Calculated properties

- ZnInGaO$_4$ (R3m), In-site Ca (Ca$_{\mathrm{In}}$), ordered model, charge -1, no free-carrier scattering, 1e20 defects/cm³: PBEsol (partly with r²SCAN force constants) + T-matrix and Boltzmann transport (remark: the same calculation in r2SCAN missed its lab check on dopants that give free carriers; the defect's scattering is probably a little low; the real, disordered material conducts heat much less well) phonon thermal conductivity normal to the c-axis at 300 K 23.5 W/(m K), c-axis lattice thermal conductivity κ$_L$ at 300 K 17.7 W/(m K)
- 3C-SiC, C-site Pb (Pb$_{\mathrm{C}}$), neutral, 1e20 defects/cm³: HSE06 (partly with r²SCAN force constants) + T-matrix and Boltzmann transport (remark: the same calculation in r2SCAN missed its lab check) κ$_{lat}$ at 300 K with the defects modeled as pure mass disorder 165 W/(m K), lattice thermal conductivity at 300 K with defect scattering from force-constant changes only 304 W/(m K)
- α-Al$_2$O$_3$ (R-3c), Al-site Au (Au$_{\mathrm{Al}}$), charge -2, Au relaxed off the site, no free-carrier scattering, averaged over directions: r²SCAN + T-matrix and Boltzmann transport (remark: this method missed its lab check on dopants that give free carriers; the defect's scattering is probably a little low) lattice thermal conductivity κ$_L$ (300 K, 1e17 defects/cm³) 39.4 W/(m K), k$_L$ (300 K, defect conc. 1e18 cm⁻³) 38.9 W/(m K), 300 K lattice thermal conductivity at a defect density of 1E19 cm-3 35.8 W/(m K), κ$_{latt}$(300 K) at a defect concentration of 1×10²⁰ cm⁻³ 24.4 W/(m K), phonon thermal conductivity at 300 K and a defect density of 1 × 10²¹ cm⁻³ 8.65 W/(m K)
- beta-Si$_3$N$_4$, N-site O (O$_{\mathrm{N}}$), 2c (on the threefold axis) N site, charge -1, no free-carrier scattering, 1e20 defects/cm³: r²SCAN + T-matrix and Boltzmann transport (remark: this method missed its lab check on dopants that give free carriers; the defect's scattering is probably a little low; this method makes the pure crystal's conductivity far too high) phonon thermal conductivity normal to the c-axis at 300 K 85.8 W/(m K), c-axis lattice thermal conductivity κ$_L$ at 300 K 169 W/(m K)
- zinc-blende InP (F-43m), In-site Ge (Ge$_{\mathrm{In}}$), charge +1, no free-carrier scattering, 1e20 defects/cm³: r²SCAN + T-matrix and Boltzmann transport (remark: this method missed its lab check on dopants that give free carriers; the defect's scattering is probably a little low) lattice thermal conductivity at 300 K with defect scattering from force-constant changes only 42.5 W/(m K)
- wurtzite AlN, N-site P (P$_{\mathrm{N}}$), charge +1, 1 unpaired electron, no free-carrier scattering, 1e20 defects/cm³: HSE06 (partly with r²SCAN force constants) + T-matrix and Boltzmann transport (remark: the same calculation in r2SCAN missed its lab check on dopants that give free carriers; the defect's scattering is probably a little low; leaves out scattering by the defect's spin or reorientation) phonon thermal conductivity normal to the c-axis at 300 K 128 W/(m K), c-axis lattice thermal conductivity κ$_L$ at 300 K 120 W/(m K)
- diamond-cubic Ge, W on a lattice site (W$_{\mathrm{Ge}}$), neutral, 2 unpaired electrons, 1e20 defects/cm³: r²SCAN + T-matrix and Boltzmann transport (remark: this method missed its lab check; leaves out scattering by the defect's spin or reorientation) κ$_{lat}$ at 300 K with the defects modeled as pure mass disorder 41.2 W/(m K), lattice thermal conductivity at 300 K with defect scattering from force-constant changes only 43.9 W/(m K)
- rutile SnO$_2$, Sn-site As (As$_{\mathrm{Sn}}$), charge +1, no free-carrier scattering, 1e20 defects/cm³: r²SCAN + T-matrix and Boltzmann transport (remark: this method missed its lab check on dopants that give free carriers; the defect's scattering is probably a little low) phonon thermal conductivity normal to the c-axis at 300 K 35.1 W/(m K), c-axis lattice thermal conductivity κ$_L$ at 300 K 50.7 W/(m K)
- zinc-blende InAs (F-43m), In-site Y (Y$_{\mathrm{In}}$), neutral, 1e20 defects/cm³: PBEsol (partly with r²SCAN force constants) + T-matrix and Boltzmann transport (remark: the same calculation in r2SCAN missed its lab check; the host's gap nearly or wholly closes in this functional) κ$_{lat}$ at 300 K with the defects modeled as pure mass disorder 20.0 W/(m K), lattice thermal conductivity at 300 K with defect scattering from force-constant changes only 11.3 W/(m K)
- BN (F-43m), Fe on B's site, charge +1, no free-carrier scattering, 1e20 defects/cm³: HSE06 (partly with r²SCAN force constants) + T-matrix and Boltzmann transport (remark: the same calculation in r2SCAN missed its lab check on dopants that give free carriers; from a small supercell, whose images affect the defect strongly) κ$_{lat}$ at 300 K with the defects modeled as pure mass disorder 407 W/(m K)
- wurtzite GaN (P6$_3$mc), N-site Si (Si$_{\mathrm{N}}$), charge -1, no free-carrier scattering, 1e20 defects/cm³, averaged over directions: HSE06 (partly with r²SCAN force constants) + T-matrix and Boltzmann transport (remark: the same calculation in r2SCAN missed its lab check on dopants that give free carriers; the defect's scattering is probably a little low; the change in the bonds probably reaches beyond the atoms calculated) lattice thermal conductivity at 300 K with defect scattering from force-constant changes only 133 W/(m K)
- wurtzite ZnO (P6$_3$mc), O-site P (P$_{\mathrm{O}}$), neutral, 1 unpaired electron, 1e20 defects/cm³, averaged over directions: HSE06 (partly with r²SCAN force constants) + T-matrix and Boltzmann transport (remark: the same calculation in r2SCAN missed its lab check; leaves out scattering by the defect's spin or reorientation; the change in the bonds probably reaches beyond the atoms calculated) κ$_{lat}$ at 300 K with the defects modeled as pure mass disorder 53.6 W/(m K), lattice thermal conductivity at 300 K with defect scattering from force-constant changes only 29.9 W/(m K)